At the r²SCAN level, Sr2NiPt4Si3 [P-4m2] shows a d(log moment)/d(log volume) of 2.74 and an inverse volume compressibility of 130 GPa.
At the r²SCAN level, Cr₂Rh₃ [I4/mmm, no. 139] shows a d(log moment)/d(log volume) of 1.54 and an inverse volume compressibility of 200 GPa.
According to r²SCAN, Sc4CoRh2Zn [R-3m] has a d(log moment)/d(log volume) of 1.87 and an inverse volume compressibility of 116 GPa.
According to r²SCAN, Ba5MgGa2 [I4/mcm] has a d(log moment)/d(log volume) of 0.33 and an inverse volume compressibility of 16.0 GPa.
At the r²SCAN level, Co₂P [Pm, no. 6] shows a d(log moment)/d(log volume) of 1.24 and an inverse volume compressibility of 222 GPa.
According to r²SCAN, Y₂AgC [R-3m, no. 166] has a d(log moment)/d(log volume) of 0.98 and an inverse volume compressibility of 73.4 GPa.
At the r²SCAN+U level, Ca3LaTi4O12 [Pm] shows a d(log moment)/d(log volume) of 0.56 and an inverse volume compressibility of 191 GPa.
At the r²SCAN level, Cu₃ZnCr₈Se₁₆ [R3m, no. 160] shows a d(log moment)/d(log volume) of 0.56 and an inverse volume compressibility of 79.5 GPa.
At the r²SCAN level, MnFeSi₄ [P4/mmm, no. 123] shows a d(log moment)/d(log volume) of 2.68 and an inverse volume compressibility of 188 GPa.
According to r²SCAN, Co2C [Pnnm] has a d(log moment)/d(log volume) of 3.28 and an inverse volume compressibility of 244 GPa.
At the r²SCAN level, DyCo2In [Pmma] (remark: 4f moments left out) shows a d(log moment)/d(log volume) of 0.54 and an inverse volume compressibility of 97.7 GPa.
At the r²SCAN level, Fe₆Ge₂B [P-62m, no. 189] shows a d(log moment)/d(log volume) of 0.61 and an inverse volume compressibility of 176 GPa.